cubic perovskite SrTaO3 (Pm-3m, no. 221); DFT (r2SCAN); N(E) within ~0.2 eV of EF 0.228 states/eV per atom
TiReS3Se (R3m, no. 160); optB88-vdW; N(E) within ~0.2 eV of EF 0.695 states/eV per atom; spin polarisation in the vicinity of the Fermi level 21.63 %; largest atomic spin magnetic moment 0.228 Bohr magnetons
ordered Y2Co2In0.5Ga0.5 (C2, no. 5), spin-paired calculation; DFT (PBEsol); N(E) within ~0.2 eV of EF 0.894 states/eV per atom; total energy with respect to the ferromagnetically initialised solution 3.82 meV per Co atom
NiAs-type PtSn (P6_3/mmc, no. 194), (11-20)-plane biaxial strain: +0.75%; DFT (PBEsol); N(E) within ~0.2 eV of EF 0.373 states/eV per atom; Fermi-surface average of vF 9.508 10⁵ m/s; energy relative to the unstrained structure 1.158 meV/atom; mean biaxial stress (tension positive) 1.442 GPa